* SiO(ads) → O(ads) + Si(ads) on Mo(110) with 10.7 O atoms per nm² preadsorbed, 1.12 nm² cell: r2SCAN+rVV10//rev-vdW-DF2 (remark: the same calculation in rev-vdW-DF2 missed its lab check on clean surfaces' barriers; the layer has a lower arrangement that the search missed; the saddle has no imaginary mode on a rigid slab; the layer rearranges into a higher form than its reference, and a lower one may exist) activation energy from the adsorbed reactant 0.74 eV, transition-state energy relative to the separately adsorbed products 1.15 eV, TS energy shift, covered minus clean surface, gas-referenced 1.25 eV
* GaN (gallium nitride), Fe interstitial, charge +2, spin 2, about Cs symmetry, nucleus: Fe with 3 N at 1.93 to 2.08 Å and 6 Ga at 2.31 to 2.60 Å, part of the defect and with the most spin: HSE06 integrated spin magnetization in the atom's Voronoi volume 3.417 electrons, local s-channel spin population (PAW-sphere projection) 0.017 electrons, p contribution to the site's PAW-sphere spin magnetisation 0.035 electrons, d-orbital spin population in the atom's PAW sphere 3.330 electrons
* ZrCl4 on the clean rutile TiO2(110) surface, coverage 0.87 per nm², intact: HSE06-D3//r2SCAN+rVV10 (remark: not checked against measurements; depends on the slab's thickness; at best metastable, as a reacted form is lower in r2SCAN+rVV10) adsorption energy E_ads (negative = exothermic) -2.59 eV
* LaPt2Si2 (lanthanum platinum silicide) in P4/nmm, r2SCAN structure: LAK + Boltzmann transport with a constant mean free path (remark: not checked against measurements) transverse ordinary magnetoresistance Δρ/ρ_0 (three-axis mean, B × mean free path = 100 T·nm) 2.5 %, transverse ordinary magnetoresistance Δρ/ρ_0 (three-axis mean, B × mean free path = 1000 T·nm) 60 %, longitudinal Lorentz-force magnetoresistance Δρ/ρ_0 (three-axis mean, B × mean free path = 100 T nm) 0.98 %, longitudinal Lorentz-force magnetoresistance Δρ/ρ_0 (three-axis mean, B × mean free path = 1000 T nm) 17 %
* OH-covered SiO2 (0001) surface (α-quartz model) with 9.7 silanediol-type hydroxyls per nm², counted as OH, etch step (*O)2Si(OH)2 + SF4(g) → (*O)2SiF(OH) + SF3(OH)(g) (SF4 replacing OH), 1.44 nm² cell: HSE06-D3(BJ)//r2SCAN+rVV10 (remark: r2SCAN+rVV10 missed its lab check on barriers) E_a from the adsorbed state 0.96 eV, saddle-point energy relative to the separated reactants 0.71 eV, barrier for the reverse step, starting from the adsorbed products 0.91 eV, overall energy barrier, desorption included (largest energy rise from any state to any later state) 0.99 eV
* amorphous In-Ga-Zn oxide (In:Ga:Zn = 2:2:1), 14 Zn atoms, defect-free, quenched sample 1: r²SCAN (remark: not checked against measurements; a learned potential made the glass) one-sigma scatter of initial-state 1s BE shifts among Zn atoms 0.22 eV, lowest Zn 1s binding energy relative to the mean over Zn atoms (initial state) -0.37 eV, maximum initial-state Zn 1s binding-energy shift relative to the mean over these atoms 0.36 eV
* gallium dangling bond back-bonded to three nitrogen atoms near the interface of SiO2 on polar Al0.25Ga0.75N faces, 0.6 Å into the Al0.25Ga0.75N from interface 1, the metal face, (0001), of Al0.25Ga0.75N against SiO2, total charge 0, reaction: Ga• + HF → Ga-F + H: RPBE (remark: one path at one site in one model; the released atom ends up bonded, not free; an end point may not be fully relaxed; a doubtful saddle; no saddle lies above both ends; more than one step, with one saddle converged; not checked against measurements) transition-state energy relative to the isolated neutral dangling bond and gas-phase HF -0.13 eV
* Te-doped 3C-SiC (F-43m) with 6.25% of the Si sites substituted (3.0×10²¹ cm⁻³), periodic array of neutral dopants, at the undoped r2SCAN lattice, no spin-orbit coupling: HSE06 on r2SCAN geometries (remark: not checked against measurements; the Fermi level is uncertain) E_F − E_C 1.423 eV
* gaseous Pt(CH3)2(CO)2, 10 Pa in 100 Pa of N2: unimolecular rate theory on PBE0-D3(BJ) (remark: the same calculation in ωB97M-V missed its lab check on main-group rates) log10 of an upper bound on the summed rates of all one-step unimolecular decomposition channels in s⁻¹ at 100 °C -3.3, log10 of an upper bound on the summed rates of all one-step unimolecular decomposition channels in s⁻¹ at 200 °C 1.0, log10 of an upper bound on the summed rates of all one-step unimolecular decomposition channels in s⁻¹ at 300 °C 3.3, log10 of an upper bound on the summed rates of all one-step unimolecular decomposition channels in s⁻¹ at 400 °C 4.6, conservative (lower-bound) decomposition temperature, total one-step unimolecular rate of 0.01 s⁻¹ 125 °C
* the gas-phase reaction BH2(nPr) → BH3 + propene: transition-state theory on r2SCAN-D4//ωB97M-V (remark: not checked against measurements; the saddle lies below the separated products) decadic logarithm of k∞ in s⁻¹ at a temperature of 200 °C 2.3, decadic logarithm of k∞ in s⁻¹ at a temperature of 300 °C 4.9, decadic logarithm of k∞ in s⁻¹ at a temperature of 400 °C 6.7
* an isolated pair of neutral Mg and Ga atoms, lowest electronic state found, head-on collision, by centre-of-mass energy: scalar-relativistic Hartree-Fock (remark: not checked against measurements) distance of closest approach r_0 at E = 1 eV 2.263 Å, distance of closest approach r_0 at E = 3 eV 1.919 Å, distance of closest approach r_0 at E = 10 eV 1.517 Å, distance of closest approach r_0 at E = 30 eV 1.179 Å, distance of closest approach r_0 at E = 100 eV 0.893 Å, distance of closest approach r_0 at E = 300 eV 0.676 Å
* isolated Sc⁰–Ru⁰ atom pair, lowest electronic state found, relative to the separate atoms: scalar-relativistic r2SCAN (remark: not checked against measurements) V(r = 1.2 Å) 33.14 eV, V(r = 1.3 Å) 17.17 eV, V(r = 1.4 Å) 7.359 eV, V(r = 1.5 Å) 1.565 eV, V(r = 1.6 Å) -1.640 eV, V(r = 1.8 Å) -3.802 eV
* solid phase of Mn(CO)5Cl, molecular crystal, space group Pnma, 4 formula units per primitive cell: rev-vdW-DF2 d_avg(Mn–Cl) 2.389 Å, d_avg(Mn–C) 1.845 Å, nearest O–C distance between neighboring molecules 3.10 Å, nearest Cl–C distance between neighboring molecules 3.51 Å, shortest O···O contact between neighboring molecules 3.03 Å, nearest Mn–Cl distance between neighboring molecules 4.19 Å
* bare Pt(111), reaction MoO2Cl* → MoO2* + Cl* (further dissociation; following MoO2Cl2 → MoO2Cl* + Cl*; the grafted Mo is bonded to three Pt of the surface), 1.07 nm² cell: r2SCAN+rVV10 (remark: its electronic state is in doubt) E_ZPE(TS) − E_ZPE(initial state) -0.01 eV, zero-point vibrational energy (ZPVE) correction to the reaction energy -0.01 eV
* amorphous In-Ga-Zn oxide (In:Ga:Zn = 3:1:2), O atom (neighbours Zn at 2.04 Å (which has 5 O), Zn at 2.08 Å (5 O), In at 2.13 Å (4 O), In at 2.18 Å (6 O); 2.88 Å from the defect) at an O vacancy (charge +1; the missing O was bonded to 3 In; nearest metals In at 2.1 Å, In at 2.3 Å, In at 3.0 Å, Zn at 3.4 Å and Zn at 3.4 Å): r²SCAN (remark: a learned potential made the glass; it may ionize in a larger cell; this form is never the stable one in HSE06) l = 0 component of the spin population in the atom's PAW augmentation sphere 0.005 electrons, p spin population ρ_p inside the atom's PAW sphere 0.040 electrons
* polar orthorhombic (Pca21) ZrO2, (111) film at -1% biaxial strain, uniform polarization reversal with oxygen crossing the cation planes, through Pbcm: LDA (remark: not checked against measurements) polarization switching barrier 127.4 meV per formula unit, half the switched polarization along c 65.0 μC cm⁻²